DFT results

Q: What does r²SCAN give for Bi4As2Se3(0001) surface (P-3m1)?
A: The E_vac − E_VBM is 5.9 eV.

Task: estimate the r²SCAN result for Cu2CdGeTe2S2(010) surface (Pmn21).
Answer: E_vac − E_VBM 5.1 eV

Task: estimate the r2SCAN+rVV10 result for RbMg4As2P(001) surface (P4/mmm).
Answer: E_vac − E_VBM 2.8 eV

Q: What does r²SCAN give for the (001) surface plane of cesium dititanate (Cs2Ti2O5) (C2/m)?
A: The E_vac − E_VBM is 4.7 eV.

Q: What does r²SCAN give for the (10-2) surface of YNb3O9 (P21/m)?
A: The E_vac − E_VBM is 7.1 eV.

Q: What does r²SCAN give for the (110) surface plane of lanthanum gallium garnet (La3Ga5O12) (Ia-3d)?
A: The E_vac − E_VBM is 6.2 eV.

Task: estimate the r²SCAN result for PbGa4O8(20-1) surface (C2/m).
Answer: E_vac − E_VBM 8.0 eV

Task: estimate the r²SCAN result for CaFe2O4-type calcium gallate(100) surface.
Answer: E_vac − E_VBM 4.4 eV

Task: estimate the r2SCAN+rVV10 result for LiGe2N3(110) surface (Cmc21).
Answer: E_vac − E_VBM 5.9 eV

Task: estimate the r2SCAN+U result for the (0001) surface of ilmenite-type MgGeO3 (R-3).
Answer: E_vac − E_VBM 5.8 eV

Q: What does r²SCAN give for monazite-type strontium selenate(011) surface?
A: The E_vac − E_VBM is 7.6 eV.

Task: estimate the r²SCAN result for the (110) surface of SrTa2N4 (Cmcm).
Answer: E_vac − E_VBM 4.7 eV